the gas-phase dissociative electron attachment e⁻ + PGMEA → CH3CHOC(O)CH3⁻ + CH2OMe (parent molecule: 1-methoxy-2-propyl acetate) was studied in ωB97M-V//ωB97X-D3(BJ) (remark: not checked against measurements), where its thermochemical threshold energy at 0 K equals 3.15 eV.